Simulation summary

compound & space group & case & theory & remark & result \\
\hline
amorphous oxide with a metal composition of In:Ga:Zn = 2:1:1 & - & Zn atom (neighbours O at 1.84, 1.87 and 1.98 Å; nearest metal Zn at 2.87 Å; 2.41 Å from the defect) at an O vacancy (charge +2; the missing O was bonded to 2 In, 1 Ga and 1 Zn; nearest metals In at 2.1 Å, Zn at 2.4 Å, Ga at 2.4 Å, In at 2.7 Å and In at 3.5 Å) & HSE06 ΔSCF on r2SCAN geometries & not checked against measurements; a learned potential made the glass; the structure isn't a minimum in HSE06; without the cell's charged background, about 0.2 eV higher per unit of positive charge & Zn 2p chemical shift in binding energy, referenced to the average of all Zn sites in the defect-free film 0.61 eV \\
gas-phase dissociative ionization e⁻ + MeOCH2CH2OMe → CH3OCH2CH2 + OCH3⁺ (rearranged) + 2 e⁻ & - & parent molecule: 1,2-dimethoxyethane & B2GP-PLYP-D3(BJ)//ωB97X-D3(BJ) & this method's mean absolute error is over its lab check's limit & thermochemical threshold E$_{th}$(0 K) 10.67 eV \\
Ru & P63/mmc & N migration by the interstitial mechanism, in the slowest direction, within the (001) plane & r2SCAN+rVV10 + harmonic transition-state theory on rescaled r2SCAN geometries and vibrations & the same calculation in r2SCAN missed its lab check on diffusivities & log10 of the diffusion coefficient in m²/s at 100 °C -23.2; log10 of the diffusion coefficient in m²/s at 400 °C -15.6; log10 of the diffusion coefficient in m²/s at 800 °C -12.2; apparent activation energy of the diffusion coefficient at 400 °C 1.25 eV; log10 of the diffusion pre-exponential factor D$_0$ (m²/s) at 400 °C -6.3 \\
InGaZnO$_4$ with an amorphous structure & - & O atom (bonded to 2 In, 1 Ga and 1 Zn; 3.22 Å from the defect) at an O vacancy holding two H (charge +2; as one H on metal and a hydroxyl; the missing O was bonded to 3 In and 1 Zn; nearest metals In at 1.8 Å, Zn at 2.0 Å, In at 2.4 Å, In at 2.6 Å and Ga at 3.5 Å) & LAK on r2SCAN geometries & such values missed their lab check; a learned potential made the glass; includes a lasting rearrangement of the glass & ¹⁷O C_Q -2.92 MHz \\
B-Ta$_2$O$_5$ & - & point defect $\mathrm{Ru_{Ta}}$ & G₀W₀@r2SCAN + r2SCAN relaxation energies & less sure for a partly filled d or f shell; the host's gap is unsure; not converged with the cell's size; not checked against measurements & triple acceptor level (2-/3-) above E$_v$ 3.88 eV \\
Al at the Σ5 (001) twist grain boundary in fcc Ir & - & one solute atom per 0.74 nm² & DFT-r2SCAN & this method missed its lab check & segregation energy at the most stable site, relative to a substitutional site in bulk Ir (negative = favorable segregation) -0.20 eV \\
alpha-quartz SiO2 & P3221 & interstitial N, in its lowest form at each charge & DFT-r2SCAN & not checked against measurements & algebraically smallest eigenvalue of P$_{ij}$, the elastic dipole tensor, in the +1 charge state with E$_F$ at the valence-band edge (positive if the crystal expands) -0.3 eV; middle of the three eigenvalues of the elastic dipole P, charge state q = +1, Fermi level pinned at the VBM, P > 0 for expansion 2.5 eV; P$_1$ in the +1 charge state for E$_F$ = E$_v$ (elastic dipole principal values ordered P$_1$ ≥ P$_2$ ≥ P$_3$, positive for dilatation of the crystal) 4.1 eV \\
(Mg, Hf)-codoped AlN in the rocksalt structure (25% and 25% of cation sites, respectively) & - & stress-free, one quasi-random Al24Mg12Hf12N48 cell & r2SCAN+rVV10 & - & effective coordination number of Al 5.7; average bond length of Al 2.075 Å; effective coordination number of Hf 5.8; average bond length of Hf 2.155 Å; effective coordination number of Mg 5.8; average bond length of Mg 2.182 Å \\
dissociative electron capture by gaseous WO$_2$(NH$_2$)$_2$ to give WO(NH$_2$)$_2$ + O⁻ & - & - & r2SCAN-D4//ωB97X-D3(BJ) & not checked against measurements & thermochemical threshold E$_{th}$(0 K) 6.02 eV \\
amorphous HfO2 with 6.7 OH per nm² & - & (cyclopentadienyl)tris(dimethylamido)hafnium adsorbed on a full inhibitor layer of hexanethiol (bound by HexSH + OH* → C6H13S* + H2O; 4.2 per nm²), 1.19 nm² cell & transition-state theory on HSE06-D3(BJ)//r2SCAN+rVV10 & not checked against measurements; one patch of a glass that a learned potential made; with estimated vibrations & log10 of the molecular desorption rate constant in s⁻¹ at 150 °C 11.9 \\
ZrO$_2$, tetragonal, S.G. P42/nmc & - & clamped to the polar phase's (111) plane at +1% biaxial strain, in its own lowest orientation & DFT-PBEsol & not checked against measurements & calculated energy band gap 4.01 eV \\
amorphous In-Zn-O with In:Zn = 1:3 & - & O atom (bonded to 1 In and 3 Zn at 2.02 to 2.17 Å) (the higher in coupling of 2 such), defect-free, quenched sample 4 & HSE06 on r2SCAN geometries & such values missed their lab check; a learned potential made the glass & ¹⁷O C_Q 3.45 MHz \\
ZrF4 adsorbed on hydroxylated α-Al2O3(0001), with 15.3 bridging OH per nm² & - & coverage 0.73 per nm², intact & ωB97M-V//r2SCAN+rVV10 & not checked against measurements & E$_{slab}$+ads − E$_{slab}$ − E$_{ads}$,free -2.36 eV \\
bare W(110) & - & surface W atom (bonded to 10 W, and to Cl of the adsorbate; level with the adsorbate-free surface's top heavy atom; one of 7 alike) beside reacted WCl5 (split into Cl3W (on W) and 2 × Cl (on W)), coverage 0.88 per nm² & r2SCAN+rVV10 & other products may be lower & length of the shortest tungsten–tungsten bond 2.69 Å; largest bonded W–W distance 3.17 Å; bond length between surface W and adsorbate Cl 2.59 Å \\
bare InP(111)A(2×2) slab & - & reaction Zn(C2H5)2(g) → ZnC2H5* + C2H5* (dissociative adsorption; ZnC2H5 goes to the P atom and C2H5 to the In atom) at two bonded surface atoms (bare In and bare P), 1.80 nm² cell & transition-state theory on rev-vdW-DF2//r2SCAN+rVV10 & r2SCAN+rVV10 missed its lab check on barriers & log10 k (s⁻¹) for barrier crossing from the adsorbed state, 400 °C 10.7; log10 k (s⁻¹) for barrier crossing from the adsorbed state, 550 °C 11.0; log10 k (s⁻¹) for barrier crossing from the adsorbed state, 700 °C 11.2 \\
Mo native oxide, modeled as a-MoO$_3$ with 4.1 OH/nm² & - & reaction O-H* + Ru(chd)(CO)3 → O-Ru(CO)3(chd·H)* (Ru(chd)(CO)3 = tricarbonyl(1,3-cyclohexadiene)ruthenium), 1.46 nm² cell & optB88-vdW//r2SCAN+rVV10 & r2SCAN+rVV10 missed its lab check on barriers; one patch of a glass that a learned potential made & E$_{TS}$ relative to the separated reactants -0.15 eV \\
the aqueous oxidation of the Si-H bond of Si-H at a corner of a ten-atom cage cut from silicon and capped with H, as on a (111) face (a cluster model of silicon) by H2O2 & - & 3 further explicit waters, etchant at 1 mol/L, multistep oxidation & PBE0-D3(BJ)/SMD//B3LYP-D4 & this method missed its lab check; in ωB97M-V/SMD it lies below a neighboring minimum, so is no barrier from that side & Gibbs energy change at 25 °C on going from the separated reactants to transition state 1 (Si-O formation accompanied by 2 H transfers) 98.8 kJ mol⁻¹ \\
pristine Mo(110) & - & reaction Hf(NMe2)4 → Hf(NMe2)3* + NMe2* (Hf(NMe2)4 = tetrakis(dimethylamido)hafnium) at a full inhibitor layer of ethanol (bound by EtOH → C2H5O* + ½ H2; 5.9 per nm²), 1.54 nm² cell, gas at 10 Pa & transition-state theory on rev-vdW-DF2//r2SCAN+rVV10 & not checked against measurements; a product has no bond to the surface, and might desorb; the product can fall back, so it assumes a further step that takes 1 s; with estimated vibrations & common logarithm of the net per-site reaction rate in s⁻¹ at 150 °C, competition from other reactions ignored -39.8; common logarithm of the net per-site reaction rate in s⁻¹ at 250 °C, competition from other reactions ignored -35.9; common logarithm of the net per-site reaction rate in s⁻¹ at 350 °C, competition from other reactions ignored -33.2 \\
aqueous-phase rupture of the Si–O linkage in Si(OH)$_3$-OSiH$_3$, a cluster mimicking SiO$_2$, by a pair of HF molecules & - & 3 further explicit waters, etchant at 1 mol/L, its parts already together, associative path & ωB97M-V/C-PCM//B3LYP-D4 & this method missed its lab check & G$_{rel}$ of the reactant complex (RC) at 25 °C, with the infinitely separated reactants set to zero 28.0 kJ mol⁻¹; G$_{rel}$ of the Si–F bond-forming, H-transfer transition state TS1 (25 °C, zero at separated reactants) 66.3 kJ mol⁻¹; ΔG of the first intermediate (adduct) vs. separated reactants at 25 °C 49.6 kJ mol⁻¹; Gibbs free energy change from the isolated reactants to the second transition state (involving 3 H transfers) at 25 °C 55.5 kJ mol⁻¹; free energy of intermediate 2 (an adduct) with respect to the isolated reactants at 25 °C 40.4 kJ mol⁻¹; ΔG(separated reactants → product complex) at 25 °C 15.1 kJ mol⁻¹ \\
the reaction Al(acac)Cl* → AlCl* + acac* on Al/Ir-terminated IrAl(110) & - & acac: acetylacetonate & rev-vdW-DF2 & DFT didn't follow the whole path & transition-state Al–O bond length for the bond being broken 2.68 Å; imaginary frequency of the transition state (magnitude, rigid slab) 144 cm^-1; Q$_{ads}$^TS (Bader, net) -0.18 e; zero-point energy contribution to the forward activation barrier -0.06 eV \\
[Co(O$_2$)(H$_2$O)$_5$]⁺ cation in water & - & octahedral, quintet, ligand bound by 1 O; ligand, in any protonation state: peroxide & ωB97M-V/SMD//B3LYP-D4 with 12 explicit outer waters & a ligand is largely a radical, so the oxidation state is only formal & net IAO charge on the outer-sphere waters 0.45 e \\
clean TiN(100) vs. amorphous Si$_3$N$_4$ (4.3 NH$_2$/nm², 4.3 NH/nm²) & - & initial uptake of bis(ethylcyclopentadienyl)ruthenium after the inhibitor ethanol (100 Pa; a full layer wherever it stays), precursor at 10 Pa & transition-state theory on r2SCAN+rVV10 (no better than guessing on published processes) & this method missed its lab check on sticking probabilities; first steps on ideal surfaces, not a film's selectivity; one patch of a glass that a learned potential made; the slab has a lower form; this approach missed its lab check on selectivity; uptake on Si3N4 is rough; uptake on TiN(100) is rough & log10 of the uptake rate ratio, TiN(100) versus Si$_3$N$_4$, 150 °C -0.4; log10 of the uptake rate ratio, TiN(100) versus Si$_3$N$_4$, 250 °C -0.2; log10 of the uptake rate ratio, TiN(100) versus Si$_3$N$_4$, 350 °C -0.1 \\
3C-SiC & F$\bar{4}$3m, cubic & point defect $\mathrm{Co_{Si}}$, in its lowest form at each charge & DFT-r2SCAN & not checked against measurements & V$_{rel}$ (q = 0) 0.8 Å3; lower bound over defect orientations of the formation energy change per unit tensile biaxial strain in the (001) plane, defect charge 0 -25 meV/%; biaxial strain coefficient of the defect formation energy ((001) plane, tensile positive), highest value over all orientations, charge state 0 5 meV/%; lowest slope of formation energy vs. tensile strain among defect orientations, uniaxial stress along [110], charge 0 -13 meV/%; dE_f/dε for uniaxial stress ∥ [110] (ε > 0 in tension, q = 0, max. over orientations) 2 meV/% \\
the reaction MoOCl4* + SiCl3* → MoOCl3* + SiCl4* on Si-terminated tetragonal MoSi2(112) & - & - & harmonic transition-state theory on r2SCAN+rVV10//rev-vdW-DF2 & the same calculation in rev-vdW-DF2 missed its lab check on barriers; the surface itself rearranges; a lower path, on which other bonds change too, may exist; a much lower path may exist; further bonds break past the saddle & log10 k$_{fwd}$ (s⁻¹ per site, unit coverages) at 200 °C -11.7; log10 k$_{fwd}$ (s⁻¹ per site, unit coverages) at 300 °C -7.4; log10 k$_{fwd}$ (s⁻¹ per site, unit coverages) at 400 °C -4.3 \\
gaseous AlH3(SMe2) & - & name: (dimethyl sulfide)trihydridoaluminium & binary-encounter-Bethe (BEB) theory on Hartree-Fock orbitals with an ωB97M-V threshold & not checked against measurements & peak electron-impact TICS 13.7 Å²; electron energy at which the ionization cross section peaks 64 eV \\
unsupported w-GaN(0001) film (P6_3mc, 10 cation layers) & - & 2×2 cell, with 3 × (OH⁻ added on the positive face and H⁺ added on the negative face) per 35 Å² cell & r2SCAN+rVV10 & not checked against measurements & bulk-referenced out-of-plane strain between cation planes 7 and 8 (labeled from the face with positive bound polarization charge) -0.1 %; bulk-referenced out-of-plane strain between cation planes 8 and 9 (labeled from the face with positive bound polarization charge) -0.1 %; bulk-referenced out-of-plane strain between cation planes 9 and 10 (labeled from the face with positive bound polarization charge) 0.2 % \\
clean NiAl(110) & - & Si atom (bonded to O and 3 C) of intact adsorbed SiMe3(OMe), coverage 1.08 per nm² & RPBE ΔSCF on r2SCAN+rVV10 geometries & its lab check passed, but had no case like this; the hole is probably overscreened in this small cell & E$_B$(Si 2p3/2) (E$_F$ = 0, calibrated to one experimental line) 101.75 eV \\
reaction Ti(CH$_3$)* → Ti* + CH$_3$* on N/Ti-terminated TiN(100) & - & - & harmonic transition-state theory on rev-vdW-DF2 & this method missed its lab check on barriers & log₁₀ of the forward rate constant k$_f$ (s⁻¹) at 200 °C 0.5; log₁₀ of the forward rate constant k$_f$ (s⁻¹) at 300 °C 2.8; log₁₀ of the forward rate constant k$_f$ (s⁻¹) at 400 °C 4.3; log₁₀(k_−1/s⁻¹), reverse step, per site with θ = 1 for each reacting adsorbate, T = 300 °C 10.7 \\
gaseous SiH2(PMe3)⁻ & - & doublet, in loosely held pieces, anion of: dihydrido(trimethylphosphine)silicon & ωB97X-D3(BJ) & the ion is at best metastable & shortest Si–H interatomic distance 1.544 Å; Si–P interatomic distance 4.670 Å \\
Ru(C$_4$H$_6$)⁻ + CO⁺ ion-pair channel of gas-phase Ru(C$_4$H$_6$)(CO) under electron impact & - & ligand: butadiene & ωB97M-V//ωB97X-D3(BJ) & not checked against measurements & thermochemical threshold E$_{th}$(0 K) 16.04 eV \\
pristine Pt(111) & - & reaction MoCl5 → MoCl4* + Cl* at a full inhibitor layer of bis(dimethylamino)dimethylsilane (bound by SiMe2(NMe2)2 → SiC6H17N2* + ½ H2; 1.2 per nm²), less one molecule per cell,, 1.67 nm² cell, gas at 10 Pa & transition-state theory on rev-vdW-DF2//r2SCAN+rVV10 & not checked against measurements; its electronic state is in doubt; with estimated vibrations & Arrhenius parameter E$_a$ for the rate constant from the adsorbed state at 400 °C 0.31 eV; log10(k/s⁻¹) from the adsorbed state at 400 °C 10.9; log10 of the forward turnover frequency in s⁻¹ at 400 °C, neglecting the reverse reaction 4.1 \\
non-crystalline Si$_3$N$_4$ with 4.3 surface NH$_2$ and 4.3 surface NH per square nanometer & - & reaction Mo(CO)6 → Mo(CO)5* + CO at a full inhibitor layer of butyltrihydroxysilane (bound by Si(nBu)(OH)3 + NH2* → SiC4H11O3* + NH3; 3.4 per nm²), less one molecule per cell,, 1.16 nm² cell, gas at 10 Pa & transition-state theory on ωB97M-V//r2SCAN+rVV10 & not checked against measurements; from a constrained structure, not a true saddle; its edge-sharing tetrahedra may be unusually reactive; one patch of a glass that a learned potential made; the reference layer relaxed to a lower form; the slab has a lower form; with estimated vibrations & log10(k/s⁻¹) from the adsorbed state at 250 °C -1.8 \\